compound  symmetry  system  method  remark  surface formation energy [J m-2]  measured
cubic barium fluoride  No. 225  (111) slab, thickness t = 14.4 Å  DFT-PBEsol  doubtful: it includes the strain energy of another functional's geometry  0.32  surface energy 0.28 J/m² (single crystal, (111) face, low temperature, cleavage)
TaNbAsP  No. 44  (010) slab, thickness t = 5.1 Å  DFT (r2SCAN)  -  2.70  -
TaMoN$_{2}$  No. 164  (10$\bar{1}$0) slab, thickness t = 9.9 Å  DFT-PBE  doubtful: it includes the strain energy of another functional's geometry  2.03  -
Hg$_{2}$STe  No. 160  (11$\bar{2}$0) slab, thickness t = 6.6 Å  DFT (LDA)  -  0.26  -
TaW  No. 65  (100) slab, thickness t = 8.1 Å  EAM (force field)  -  2.65  -
Ba$_{2}$SrPt$_{3}$Sb$_{3}$  No. 155  (10$\bar{1}$0) slab, thickness t = 9.1 Å  PET-OMat-S (machine-learned potential)  -  0.58  -
Mo$_{3}$CrN$_{4}$  No. 164  (10$\bar{1}$0) slab, thickness t = 4.9 Å  DFT (r2SCAN)  doubtful: it includes the strain energy of another functional's geometry  1.75  -
CdSb (cadmium antimonide)  No. 61  (001) slab, thickness t = 8.5 Å  revPBE  doubtful: it includes the strain energy of another functional's geometry  0.18  -